{"formula": "Ba3Sr3SnPb2Ge3", "sg": "C2", "xc": "r2SCAN", "average volume per atom [Å³ per atom]": 35.0}
{"formula": "PtSrF6", "sg": "Fm-3m, cubic", "case": "biaxial ε∥ = +1.5%, (001) plane", "xc": "LDA", "average volume per atom [Å³ per atom]": 19.8}
{"formula": "BeNaKGeI6", "sg": "R3, rhombohedral", "xc": "HSE06", "calculated bandgap [eV]": 3.80}
{"formula": "Cu3SbSe4", "sg": "Amm2, orthorhombic", "xc": "r2SCAN", "density of electronic states g(E) within roughly 0.4 eV on either side of the Fermi level [states/eV per atom]": 0.519, "relative energy E_rel (reference: I-42m ordering) [meV atom⁻¹]": 50.80}
{"formula": "SnPtRhSc", "sg": "I-4m2, tetragonal", "xc": "PET-OMat-S (machine-learned potential)", "average volume per atom [Å³ per atom]": 17.3}
{"formula": "Rh2Cu7", "sg": "P-31m", "xc": "BLYP", "density of electronic states g(E) within roughly 0.2 eV on either side of the Fermi level [states/eV per atom]": 0.477}
{"formula": "Zn6SSe2Te3", "sg": "Aem2, orthorhombic", "xc": "HSE06", "formation energy [eV per atom]": -0.72}
{"formula": "Zn2Cu4SiGeS8", "sg": "C2, monoclinic", "case": "uniaxial [010] strain of +3%", "xc": "BEEF-vdW", "calculated smallest valence-to-conduction band gap at the same k-point [eV]": 1.105}
{"formula": "V9Nb2", "sg": "C2/m", "case": "at 9 GPa", "xc": "r2SCAN", "density of electronic states g(E) within roughly 0.4 eV on either side of the Fermi level [states/eV per atom]": 1.463}
{"formula": "CaIn2SiO6", "sg": "Cc", "xc": "PBEsol", "calculated smallest valence-to-conduction band gap at the same k-point [eV]": 2.206}
{"formula": "RuCo2PtRh2Al6", "sg": "Pmm2", "xc": "r2SCAN", "density of electronic states g(E) within roughly 0.4 eV on either side of the Fermi level [states/eV per atom]": 0.325}
{"formula": "Hf3TiS8", "case": "sheet, +3% biaxial strain in its plane", "xc": "r2SCAN", "ionization energy [eV]": 6.80}
{"formula": "ReFe3Gd4Si4", "sg": "I-42m, tetragonal", "xc": "MS1", "remark": "doubtful", "density of electronic states g(E) within roughly 0.4 eV on either side of the Fermi level [states/eV per atom]": 0.722, "spin polarization near the Fermi level [%]": 1.05, "maximum local spin moment [μB]": 7.015}
{"formula": "FeSi-type AlPt", "xc": "optB86b-vdW", "density of electronic states g(E) within roughly 0.2 eV on either side of the Fermi level [states/eV per atom]": 0.218}
{"formula": "AlYCl6", "sg": "C2, monoclinic", "case": "biaxial ε∥ = -1%, (001) plane", "xc": "r²SCAN+D3(BJ)", "average volume per atom [Å³ per atom]": 25.4}
{"formula": "LaLuO3 (lanthanum lutetium oxide)", "sg": "P3m1, trigonal", "xc": "PBEsol", "static dielectric constant": 21.1, "lab value": "LaLuO3 (perovskite, Pnma): static permittivity 22 (single crystal)"}
{"formula": "AlBSb2", "sg": "R3m, rhombohedral", "xc": "PBEsol", "average volume per atom [Å³ per atom]": 23.4}
{"formula": "InPtNb", "sg": "P-62m, hexagonal", "xc": "PET-OMAD-S (machine-learned potential)", "formation energy [eV per atom]": -0.33}
{"formula": "Sc5S6", "sg": "C2/m, monoclinic", "xc": "r2SCAN", "calculated bandgap [eV]": 0.00}
{"formula": "VZrHfS6", "sg": "P3m1, trigonal", "xc": "PBEsol", "remark": "doubtful: it includes the strain energy of another functional's geometry", "formation energy [eV per atom]": -1.38}
{"formula": "ZnMgS2", "sg": "P3m1, trigonal", "xc": "PBEsol+D3(BJ)", "orientationally averaged effective hole mass (harmonic average) [m_e]": 0.518}
{"formula": "LiCaP", "sg": "P63/mmc, hexagonal", "xc": "PBEsol", "Debye temperature ΘD from the average sound velocity [K]": 542.0}
{"formula": "AlRbSe2O8", "sg": "P-3m1, trigonal", "xc": "PBEsol", "remark": "doubtful", "orientationally averaged effective hole mass (harmonic average) [m_e]": 2.480}
{"formula": "Cd2TeCl2", "sg": "P-3m1", "xc": "r²SCAN+D3(BJ)", "modulus of rigidity (Hill average) [GPa]": 16.15, "Young's modulus (Voigt–Reuss–Hill average) [GPa]": 41.44, "elastic stiffness coefficient c11 [GPa]": 71.87, "elastic stiffness coefficient c12 [GPa]": 28.86, "elastic stiffness coefficient c13 [GPa]": 19.65}